Computed values

With LAK on r²SCAN geometries, we obtain for an In atom (neighbours O at 2.06, 2.13, 2.17, 2.23, 2.24 and 2.34 Å; nearest metal Ga at 2.84 Å; 5.05 Å from the defect) at an O vacancy holding one H (charge 0; as H on metal; the missing O was bonded to 1 In, 1 Ga and 1 Zn; nearest metals Zn at 1.8 Å, In at 2.4 Å, Ga at 2.8 Å, In at 3.2 Å and Zn at 3.4 Å) in underdense amorphous InGaZnO₄ of density 5.53 g/cm³ (remark: a learned potential made the glass; it may ionize in a larger cell; this form is never the stable one in HSE06) a net s spin on the atom (in its PAW sphere) of 0.003 electrons, a net p spin on the atom (in its PAW sphere) of 0.000 electrons and a net d spin on the atom (in its PAW sphere) of 0.000 electrons.